{"formula": "hexagonal MgMoN2(0001) covered by hexagonal BN(0001)", "xc": "r²SCAN+rVV10 with HSE06 band edges", "barrier height for holes going from BN to MgMoN2 [eV]": -4.92, "barrier height for electrons going from MgMoN2 to BN [eV]": -0.687}